Simulation summary

crystal & space group & case & method & remark & top zone-centre optical mode [1/cm] \\
\hline
AgPdSc₂ & Fm3̄m, No. 225 & - & WC & without LO-TO splitting & 230 \\
O₃SnZn & Amm2, No. 38 & - & DFT (PBEsol) & without LO-TO splitting & 717 \\
C₂Sc₃Sn & P6₃/mmc, No. 194 & - & SevenNet-l3i5 (machine-learned potential) & without LO-TO splitting & 524 \\
Ag₄InSbSn₂ & Pmm2, No. 25 & - & PET-OMat-S (machine-learned potential) & without LO-TO splitting & 132 \\
S₂Sc₄SiSn & I4̄m2, No. 119 & - & r2SCAN meta-GGA & without LO-TO splitting & 316 \\
IrSbU & F4̄3m, No. 216 & - & r2SCAN meta-GGA & doubtful; without LO-TO splitting & 151 \\
Co₂RuTa & P4/mmm, No. 123 & - & DFT (PBEsol) & without LO-TO splitting & 242 \\
CdGeNa₂O₄ & I4̄, No. 82 & - & DFT (PBEsol) & without LO-TO splitting & 711 \\
HfTa & Pm3̄m, No. 221 & under biaxial strain of -2.25% in the (001) plane, other dimensions fixed & DFT (PBEsol) & without LO-TO splitting & 157 \\
CoFeMn₈Zn₂ & I4/mmm, No. 139 & - & PET-OMat-S (machine-learned potential) & not the ground state; without LO-TO splitting & 273 \\
CdMgO₄Zn₂ & P3m1, No. 156 & - & MACE-MPA-0 (machine-learned potential) & without LO-TO splitting & 560 \\
Cu2BiMnSe4 & I-42m & - & MACE-MPA-0 (machine-learned potential) & without LO-TO splitting & 180 \\
BaNi₂Si & P6₃/mmc, No. 194 & - & MACE-MPA-0 (machine-learned potential) & without LO-TO splitting & 323 \\
AgPt₄Y & F4̄3m, No. 216 & - & PET-OMat-S (machine-learned potential) & without LO-TO splitting & 239 \\
Cu₅PtTaTi & Pmm2, No. 25 & - & DFT (PBEsol) & without LO-TO splitting & 272 \\
AgNi₂Sb & P4/mmm, No. 123 & - & PET-OMat-S (machine-learned potential) & without LO-TO splitting & 200 \\